Compound  Symmetry  System  measured  Functional  Remark  Result
polar orthorhombic ZrO2  -  (100)-oriented surface, 7.9 Å slab  ZrO2 (monoclinic, P21/c): mean surface energy = 1.9 J/m² (surface enthalpy, derived from experimental data)  SevenNet-l3i5 (machine-learned potential)  -  surface energy 1.03 J/m^2
ordered Hf0.5Zr0.5O2  I-4m2, #119  -  -  GGA-PBEsol  -  theoretical energy gap 3.96 eV
W2Ta  Fmmm, #69  (100)-oriented surface, 6.4 Å slab  -  GGA-PBEsol  doubtful: the cell's symmetry or starting geometry may have kept it from a lower structure  E_vac − EF 4.17 eV
SiC  R-3m  (11-20) surface, 9.2 Å film  SiC (phase not stated): work function = 3.5 eV (apparent (Richardson) work function, thermionic emission)  DFT-LDA  -  E_vac − EF 5.08 eV
ordered GeS0.2Se0.4Te0.4  R3m, #160  -  -  GGA-PBEsol  doubtful: the gap is so narrow that the bands may be inverted  directional harmonic mean hole mass ⟨1/mh*⟩⁻¹ 1.230 m0
A15 GaV3  -  -  -  GGA-PBEsol  -  highest spin magnetic moment among all atomic sites 0.134 Bohr magnetons
rock salt SnP  -  neutral P vacancy defect (Vac_P), simulation box of 32 atoms  -  GGA-PBE  -  average outward relaxation of the first-neighbor shell around the defect 0.027 angstrom; largest atomic shift in the host crystal 0.027 angstrom
Ge  P63/mmc  (0001) surface, 5.0 Å film  Ge (Fd-3m): surface energy = 1.06 J/m² ({111} implied)  revPBE  doubtful: it includes the strain energy of another functional's geometry  surface energy 0.10 J/m^2
ordered TiSi0.5Ge0.5  Pmmm, #47  substitutional Sb on the Ge site (Sb_Ge), x_Sb = 25%  -  GGA-PBEsol  -  unit-cell edge length a 3.639 angstrom; b 3.767 angstrom; cell length c 4.513 angstrom; average distance from the dopant site to its 12 nearest neighbors 2.869 angstrom; relative change in volume per atom 3.923 %
Al4Cu5Ir  C2/m, #12  (010)-oriented surface, 8.0 Å slab  -  GGA-PBEsol  -  E_vac − EF 4.77 eV
SnAg3  -  (100) film, around 7 angstroms thick, outermost silver swapped out for palladium  -  GGA-PBEsol  -  mean NN distance 2.764 angstrom; geometric thickness (center to center of the outermost atoms) 4.843 angstrom; nearest-neighbour distance from a substitution site to the rest of the slab 2.717 angstrom
Ta2CS  R-3m, #166  (11-20)-oriented surface, 14.6 Å slab  -  r²SCAN  -  average DOS within approximately ±0.2 eV of the Fermi level 0.385 states/eV per atom